First-principles data

r²SCAN run on Pd3 Pt4 Zn1 [No. 12] finished: states at the Fermi level per eV per atom of its element (Pd 4d) = 1.38, states at the Fermi level per eV per atom of its element (Pt 5d) = 1.17, states at the Fermi level per eV per atom of its element (Zn 3d) = 0.007
r²SCAN run on La1 O1 Y2 Zr1 [No. 123] finished: field gradient Vzz (Zr) = -9.00 ×10²¹ V/m², field gradient's asymmetry (Zr) = 0.00, quadrupole coupling size (Zr) = 38.3 MHz, highest NQR line (Zr) = 11.5 MHz, field gradient Vzz (O) = 0.78 ×10²¹ V/m², field gradient's asymmetry (O) = 0.00